With r2SCAN+rVV10//rev-vdW-DF2, we obtain for CH3CNC* + O* -> CH2CNC* + OH* on Ru (0001) (remark: the same calculation in rev-vdW-DF2 missed its lab check) a barrier height from the separately adsorbed reactants of 1.45 eV.